Calculated properties

According to PET-OMAD-S (machine-learned potential), monoclinic CsSiH2 (C2, monoclinic) has a mean atomic volume of 26.0 A^3/atom.
At the r²SCAN level, rhombohedral Al4PAs2Sb (R3m, rhombohedral) shows a unit cell dimension a of 4.063 Å, a lattice constant c of 39.94 Å, a ρ of 3.581 g/cm^3, a mean nearest-neighbour (NN) spacing of 2.450 Å, a minimum first-shell distance around P of 2.374 Å and a distance from P to its farthest first-shell neighbor of 2.450 Å.
According to PBEsol, monoclinic NaGaGeSe2S2 (C2, monoclinic) has a mean atomic volume of 25.5 A^3/atom.
At the r²SCAN level, cubic Mg2LiAg (Fm-3m, cubic) shows an electronic DOS in a window of about ±0.2 eV centered on the Fermi energy of 0.322 states/eV per atom, an average vF of 10.87 10⁵ m/s, a free-carrier plasma energy averaged over all directions of 7.645 eV and a bulk resistivity × MFP, directional mean of 9.727 10⁻¹⁶ Ω m².